Computed values

r2SCAN+rVV10 shifted to the HSE06 gap run on C24H36N10Ni [P-1] finished: zero-frequency electronic refractive index = 1.74, optical permittivity ε_opt = 3.02, RI at 589 nm = 1.78, static electronic birefringence = 0.150, birefringence at 589 nm = 0.167, Abbe value = 26
r2SCAN+rVV10 shifted to the HSE06 gap run on ordered Sr0.5Ca2.5P2 [C2/m, monoclinic] finished: zero-frequency electronic refractive index = 2.62, optical permittivity ε_opt = 6.87, RI at 589 nm = 3.06, static electronic birefringence = 0.044, birefringence at 589 nm = 0.125, photon energy at which the direct absorption coefficient reaches 1 μm⁻¹ = 1.88 eV
r2SCAN+rVV10 shifted to the HSE06 gap run on La2Se3 [P-3m1, trigonal] finished: zero-frequency electronic refractive index = 2.66, optical permittivity ε_opt = 7.07, RI at 589 nm = 2.92, static electronic birefringence = 0.042, birefringence at 589 nm = 0.034, photon energy at which the direct absorption coefficient reaches 1 μm⁻¹ = 2.63 eV
r2SCAN shifted to the HSE06 gap run on Cu4TiS4 [I-42m] finished: zero-frequency electronic refractive index = 2.88, optical permittivity ε_opt = 8.32, RI at 589 nm = 3.30, static electronic birefringence = 0.009, birefringence at 589 nm = 0.015, photon energy at which the direct absorption coefficient reaches 1 μm⁻¹ = 2.74 eV
r2SCAN+U+rVV10 shifted to the HSE06 gap run on Na2NiCl5 [P21/m] finished: zero-frequency electronic refractive index = 2.04, optical permittivity ε_opt = 4.17, RI at 589 nm = 1.79, static electronic birefringence = 0.513, birefringence at 589 nm = 0.200, photon energy at which the direct absorption coefficient reaches 1 μm⁻¹ = 1.59 eV
r2SCAN+U shifted to the HSE06 gap run on K2CrCl5·H2O [Pnma, orthorhombic] finished: zero-frequency electronic refractive index = 1.70, optical permittivity ε_opt = 2.88, RI at 589 nm = 1.73, static electronic birefringence = 0.050, birefringence at 589 nm = 0.055, Abbe value = 31
r2SCAN+U+rVV10 shifted to the HSE06 gap run on Rb3PbMn2Br9 [P-3m1, trigonal] finished: zero-frequency electronic refractive index = 1.91, optical permittivity ε_opt = 3.64, RI at 589 nm = 1.97, static electronic birefringence = 0.014, birefringence at 589 nm = 0.015, Abbe value = 19
r2SCAN+rVV10 shifted to the HSE06 gap run on Tl2AgCuCl4 [I-42m, tetragonal] finished: zero-frequency electronic refractive index = 2.13, optical permittivity ε_opt = 4.53, RI at 589 nm = 2.21, static electronic birefringence = 0.116, birefringence at 589 nm = 0.153, photon energy at which the direct absorption coefficient reaches 1 μm⁻¹ = 2.79 eV
r2SCAN+rVV10 shifted to the HSE06 gap run on KCrSnSe4 [Pm] finished: zero-frequency electronic refractive index = 2.70, optical permittivity ε_opt = 7.28, RI at 589 nm = 3.02, static electronic birefringence = 0.414, birefringence at 589 nm = 0.506, photon energy at which the direct absorption coefficient reaches 1 μm⁻¹ = 1.60 eV
r2SCAN+rVV10 shifted to the HSE06 gap run on C8H26Br6O4S4Te [P-1] finished: zero-frequency electronic refractive index = 1.93, optical permittivity ε_opt = 3.73, RI at 589 nm = 2.04, static electronic birefringence = 0.035, birefringence at 589 nm = 0.040, Abbe value = 9.7
r2SCAN shifted to the HSE06 gap run on AgTiF5 [C2/c, monoclinic] finished: zero-frequency electronic refractive index = 1.67, optical permittivity ε_opt = 2.78, RI at 589 nm = 1.72, static electronic birefringence = 0.156, birefringence at 589 nm = 0.197, Abbe value = 15
r2SCAN shifted to the HSE06 gap run on LiZnAsO4·H2O [Pna21] finished: zero-frequency electronic refractive index = 1.61, optical permittivity ε_opt = 2.58, RI at 589 nm = 1.62, static electronic birefringence = 0.019, birefringence at 589 nm = 0.019, Abbe value = 52
r2SCAN+rVV10 shifted to the HSE06 gap run on Na2CdGeS4 [I-4, tetragonal] finished: zero-frequency electronic refractive index = 2.10, optical permittivity ε_opt = 4.41, RI at 589 nm = 2.19, static electronic birefringence = 0.066, birefringence at 589 nm = 0.065, Abbe value = 17
r2SCAN shifted to the HSE06 gap run on PbHfGe2O7 [C2] finished: zero-frequency electronic refractive index = 1.95, optical permittivity ε_opt = 3.79, RI at 589 nm = 1.99, static electronic birefringence = 0.064, birefringence at 589 nm = 0.068, Abbe value = 34
r2SCAN shifted to the HSE06 gap run on Na9O2Br3 [P-3m1, trigonal] finished: zero-frequency electronic refractive index = 2.21, optical permittivity ε_opt = 4.88, RI at 589 nm = 1.55, static electronic birefringence = 0.042, birefringence at 589 nm = 0.842, photon energy at which the direct absorption coefficient reaches 1 μm⁻¹ = 1.53 eV
r2SCAN shifted to the HSE06 gap run on Ba4Hf3O10 [I4/mmm, tetragonal] finished: zero-frequency electronic refractive index = 1.99, optical permittivity ε_opt = 3.96, RI at 589 nm = 2.03, static electronic birefringence = 0.017, birefringence at 589 nm = 0.018, Abbe value = 41
r2SCAN+rVV10 shifted to the HSE06 gap run on RbSnP [P63mc, hexagonal] finished: zero-frequency electronic refractive index = 2.87, optical permittivity ε_opt = 8.22, RI at 589 nm = 3.49, static electronic birefringence = 0.302, birefringence at 589 nm = 0.550, photon energy at which the direct absorption coefficient reaches 1 μm⁻¹ = 1.54 eV
r2SCAN+U shifted to the HSE06 gap run on InCr2VO6 [R3, rhombohedral] finished: zero-frequency electronic refractive index = 2.17, optical permittivity ε_opt = 4.70, RI at 589 nm = 2.24, static electronic birefringence = 0.032, birefringence at 589 nm = 0.035, Abbe value = 22
r2SCAN+rVV10 shifted to the HSE06 gap run on ordered Mg0.5Cd0.5Te [P3m1, trigonal] finished: zero-frequency electronic refractive index = 2.77, optical permittivity ε_opt = 7.70, RI at 589 nm = 3.21, static electronic birefringence = 0.134, birefringence at 589 nm = 0.227, photon energy at which the direct absorption coefficient reaches 1 μm⁻¹ = 1.95 eV
r2SCAN shifted to the HSE06 gap run on SrMgAsH [P4/nmm] finished: zero-frequency electronic refractive index = 2.60, optical permittivity ε_opt = 6.76, RI at 589 nm = 2.89, static electronic birefringence = 0.042, birefringence at 589 nm = 0.127, photon energy at which the direct absorption coefficient reaches 1 μm⁻¹ = 2.39 eV
r2SCAN+rVV10 shifted to the HSE06 gap run on Na2BaCeSe4 [P2/m, monoclinic] finished: zero-frequency electronic refractive index = 2.44, optical permittivity ε_opt = 5.97, RI at 589 nm = 3.01, static electronic birefringence = 0.230, birefringence at 589 nm = 0.708, photon energy at which the direct absorption coefficient reaches 1 μm⁻¹ = 1.79 eV
r2SCAN+U shifted to the HSE06 gap run on TaV(PO4)3 [R3c] finished: zero-frequency electronic refractive index = 1.79, optical permittivity ε_opt = 3.20, RI at 589 nm = 1.84, static electronic birefringence = 0.014, birefringence at 589 nm = 0.015, photon energy at which the direct absorption coefficient reaches 1 μm⁻¹ = 2.88 eV
r2SCAN shifted to the HSE06 gap run on Cs2Th(BO3)2 [R-3m, rhombohedral] finished: zero-frequency electronic refractive index = 1.72, optical permittivity ε_opt = 2.96, RI at 589 nm = 1.74, static electronic birefringence = 0.077, birefringence at 589 nm = 0.083, Abbe value = 54
r2SCAN shifted to the HSE06 gap+SOC run on NaPbBiS3 [P21/m] finished: zero-frequency electronic refractive index = 3.32, optical permittivity ε_opt = 11.0, RI at 589 nm = 4.27, static electronic birefringence = 0.166, birefringence at 589 nm = 0.203, photon energy at which the direct absorption coefficient reaches 1 μm⁻¹ = 1.35 eV